Calculated properties

[r2SCAN+rVV10] a-H9N11Si80 (mass density 2.501 g cm⁻³) (remark: a learned potential made the glass): tensile modulus = 121.365 GPa, mean number of nearest neighbours = 3.896, mean nearest-neighbour bond distance = 2.233 angstrom, energy of formation from the elements = 0.080 eV per atom, hydrostatic pressure P = 3.227 GPa
[r2SCAN+rVV10] a-GeO2-TeO2 (molar ratio 22:78) (remark: a learned potential made the glass; this method failed its lab check; its conductivities tend to be low): κAF at 300 K = 0.489 W/m·K, α(300 K) = 0.236 mm²/s
[r²SCAN] a-O60La40, interstitial gold, site average, EF = Ev, relative to fcc Au metal (remark: the same calculation in HSE06 failed its lab check; a learned potential made the glass): defect formation enthalpy in charge state +3 = -1.71 eV, defect formation enthalpy in charge state +2 = -0.80 eV, defect formation enthalpy in charge state +1 = -0.38 eV, defect formation enthalpy in charge state 0 = 2.25 eV, defect formation enthalpy in charge state -1 = 3.25 eV
[r2SCAN+rVV10] a-In2O3–HfO2–Ga2O3 (38.5 mol% In2O3, 46.2 mol% HfO2, 15.4 mol% Ga2O3) (remark: a learned potential made the glass): constant-volume specific heat (harmonic approximation, 500 K) = 0.394 J/(g K), constant-volume specific heat (harmonic approximation, 600 K) = 0.406 J/(g K)